DFT results

| Formula | Symmetry | System | Theory | Remark | Surface energy [J/m²] |
|---|---|---|---|---|---|
| L12 Zr3Al | - | (111) surface plane, 10.1 Å film | WC | doubtful: it includes the strain energy of another functional's geometry | 1.9 |
| Al1 B2 In1 Sb4 | Cm | (010) surface plane, 4.0 Å film | PET-OMat-S (machine-learned potential) | - | 0.3 |
| TlBiSeTe | R3m | (11-20) surface, 6.6 Å film | PBEsol | - | 0.5 |
| PbGeCSi | R3m | (11-20) surface, 3.9 Å film | PET-OMat-S (machine-learned potential) | - | 0.7 |